According to DFT-r2SCAN, the (1 1 0) surface of Hf$_{6}$C$_{5}$ (C2/m) (slab thickness = 9.4 Å) has a computed VBM–CBM gap of 0.00 eV.
At the DFT-PBEsol level, In$_{5}$GaAl$_{4}$As$_{2}$Sb$_{8}$ (C2) shows a computed VBM–CBM gap of 0.21 eV.